First-principles data

## 4H-SiC, Cl-B pair (Cl_C–B_Si), 4H polytype, charge -1, spin 1/2, on the hexagonal site of C and the quasi-cubic site of Si, about C1 symmetry, nucleus: Si with 4 C at 1.88 to 1.89 Å, 2.68 Å from the atom with the most spin
DD-PBE0 on HSE06 geometries results
remark: rough, as it's sensitive to the k-mesh; the isotropic part lacks core polarization
Fermi-contact hyperfine coupling a for silicon-29: -33.6 MHz
²⁹Si anisotropic hyperfine parameter b (with A∥ = a + 2b): -1.37 MHz